Simulation summary

Compound	Space group	Theory	Result
Nb5Mn4Fe	P4/mmm	r²SCAN+SOC	MAE per unit volume 0.17 MJ/m³; anisotropy energy E_ani 0.16 meV per magnetic atom
FeCoGa2	P4/mmm	r²SCAN+SOC	MAE per unit volume 0.35 MJ/m³; anisotropy energy E_ani 0.054 meV per magnetic atom
Zr3Co2Ru	Cmmm	r²SCAN+SOC	MAE per unit volume 0.023 MJ/m³; anisotropy energy E_ani 0.0074 meV per magnetic atom; magnetocrystalline anisotropy field μ₀H_A 0.24 T; magnetic hardness parameter κ 0.68
Co5ZnAl4	P4/mmm	r²SCAN+SOC	MAE per unit volume 0.38 MJ/m³; anisotropy energy E_ani 0.054 meV per magnetic atom